Computed values

compound & symmetry & theory & formation energy from the elements [eV per atom] \\
\hline
Cs$_2$RbErO$_3$ & C2/m & r²SCAN+rVV10 & -2.19 \\
AsCdInS & Pmn2$_1$ & DFT-r2SCAN & -0.58 \\
Mg$_2$O$_3$V & P-3m1 & r²SCANh & -2.84 \\
Sc8C3N & R-3m & DFT-r2SCAN & -0.80 \\
Lu4AgHg3 & I4/mmm & r²SCAN+rVV10 & -0.50 \\
Mg2Zr4O & C2/m & DFT-r2SCAN & -0.77 \\
CeHf$_7$O$_{16}$ & P1 & DFT-r2SCAN & -3.75 \\
Ge$_2$O$_6$Sn & P4$_2$/mnm & r²SCAN+rVV10 & -1.88 \\
Ru2MnAl & Fm-3m & DFT-r2SCAN & -0.49 \\
Er$_4$BSe$_3$ & Cmmm & DFT-r2SCAN & -1.70 \\
CuInSe$_4$Zn$_2$ & I-42m & r²SCAN+rVV10 & -0.68 \\
La$_4$O$_2$Si & Cmcm & r²SCAN+rVV10 & -1.99 \\
MnNaO$_6$Si$_2$ pyroxene & - & r²SCAN+U & -2.73 \\
Se$_4$SnSrZn & Fdd2 & r²SCAN+rVV10 & -1.10 \\
H$_2$Nb$_2$Os & I4/mmm & DFT-r2SCAN & -0.28 \\
GaLaMgO$_4$ & Pnma & DFT-r2SCAN & -2.92 \\